First-principles data

Calculations on a nanosheet of BiMnSbTe4 (+1.2% in-plane biaxial strain) with r2SCAN+rVV10 yield an electron effective mass of 0.12 m_e.

In experiments on unstrained TiO2 (anatase, I41/amd), the electron mass is 1 m_e (smallest effective mass, slightly oxygen-deficient). Calculations on cubic TiO2 (Fd-3m) ((001) plane strained biaxially by -1.2%) with LAK yield an electron effective mass of 1.02 m_e.

Calculations on orthorhombic Hf3SiO8 (Immm) ((100) plane strained biaxially by -1.5%) with DFT-PBEsol yield an electron effective mass of 0.86 m_e.

With vdW-DF2, we obtain for orthorhombic ordered W0.5Mo0.5O3 (Amm2) (pressurized to 4.5 GPa) an electron effective mass of 0.43 m_e.

With DFT-PBE, we obtain for orthorhombic Sn2La3N3O4 (Immm) an electron effective mass of 0.50 m_e.

Calculations on monoclinic PtZrS4 (P2/m) with DFT-r2SCAN yield an electron effective mass of 0.45 m_e.

With PBEsol+D3(BJ), we obtain for rhombohedral ordered ZnS0.6Se0.4 (R3m) (pressurized to 1 GPa) an electron effective mass of 0.16 m_e.

Calculations on rhombohedral Ga2YLaO6 (R32) (pressurized to 15 GPa) with DFT-PBE yield an electron effective mass of 0.56 m_e.

Calculations on rhombohedral GeBi2Sb2I2 (R-3m) with r2SCAN+rVV10 (remark: doubtful: the gap is so narrow that the bands may be inverted) yield an electron effective mass of 0.06 m_e.

With DFT-PBE, we obtain for trigonal ordered Cd0.75Zn0.25S (P3m1) ((0001) plane strained biaxially by +2.4%) an electron effective mass of 0.13 m_e.

With DFT-PBEsol, we obtain for orthorhombic ordered Cd0.5Zn0.5Te (Pmm2) ((001) plane strained biaxially by +0.5%) an electron effective mass of 0.06 m_e.

With AM05, we obtain for rhombohedral Fe3RuC4 (R3) (-2.25% biaxial strain in (11-20), no Poisson relaxation) (remark: doubtful: the gap is so narrow that the bands may be inverted) an electron effective mass of 1.40 m_e.

Calculations on trigonal ordered W0.5Mo0.5Se2 (P-3m1) (pressurized to 3 GPa) with rev-vdW-DF2 yield an electron effective mass of 0.50 m_e.

With PBE+D3(BJ), we obtain for hexagonal ordered GaSe0.5S0.5 (P-6m2) (uniaxial strain ε = -2% along [1-100]) (remark: doubtful) an electron effective mass of 0.17 m_e.

With DFT-PBEsol, we obtain for orthorhombic ordered Ga0.5Al0.5P0.5Sb0.5 (Pmm2) (remark: doubtful: the gap is so narrow that the bands may be inverted) an electron effective mass of 0.15 m_e.

With DFT-PBE, we obtain for tetragonal NbLaO4 (P-4m2) (remark: doubtful) an electron effective mass of 0.65 m_e.

Calculations on ScGa2PO7 (Cm) (+1.5% uniaxial strain along [010]) with DFT-PBE yield an electron effective mass of 0.47 m_e.

Calculations on MnGeO3 ilmenite (pressurized to 20 GPa) with DFT (LDA) yield an electron effective mass of 0.35 m_e.

Calculations on rhombohedral ordered In0.4Al0.6As (R3m) ((0001) plane strained biaxially by -3%) with DFT-PBEsol yield an electron effective mass of 0.06 m_e.

With DFT-r2SCAN, we obtain for a nanosheet of Bi2PbSe4 an electron effective mass of 0.13 m_e.

With DFT-PBE, we obtain for cubic TiSiO4 (F-43m) (sheared by +1.2% between the [110] and [001] axes) (remark: doubtful) an electron effective mass of 3.82 m_e.

Calculations on monoclinic AlGa5As6 (Cm) with DFT-PBE yield an electron effective mass of 0.03 m_e.

Calculations on YIn2GaO6 (R3) (-1% uniaxial strain along [1-100]) with DFT-PBE yield an electron effective mass of 0.25 m_e.

Calculations on Y2GeSiO7 (Cm) (+3% uniaxial strain along [001]) with DFT-r2SCAN yield an electron effective mass of 0.48 m_e.

Experimentally, Si3N4 (amorphous) has an electron mass of 0.5 m_e (film, approximate value). With DFT-PBEsol, we obtain for willemite-II Si3N4 (I-43d) ((111) plane strained biaxially by -1.2%) an electron effective mass of 0.59 m_e.

With mBJ, we obtain for triclinic Sc3LuLa4O12 (P-1) (sheared by +1.5% between the [010] and [100] axes) an electron effective mass of 1.45 m_e.

Calculations on monoclinic ordered Sn1.5Ge0.5SiN4 (Pm) ((010) plane strained biaxially by +1.6%) with GLLB-SC yield an electron effective mass of 0.24 m_e.

With rev-vdW-DF2, we obtain for monoclinic CrPS4 (C2/m) an electron effective mass of 1.08 m_e.

Calculations on YSc2Al2N5 (R3m) (+0.75% biaxial strain in the (10-10) plane) with DFT-PBE (remark: doubtful: the gap is so narrow that the bands may be inverted) yield an electron effective mass of 0.30 m_e.

With DFT-PBEsol, we obtain for LaLuO3 (R-3c) an electron effective mass of 0.60 m_e.

Calculations on BaCaTi2O6 (P4/mmm) (-1% uniaxial strain along [110]) with DFT-PBEsol yield an electron effective mass of 0.56 m_e.

With RPBE, we obtain for orthorhombic GeSnO3 (Amm2) an electron effective mass of 0.36 m_e.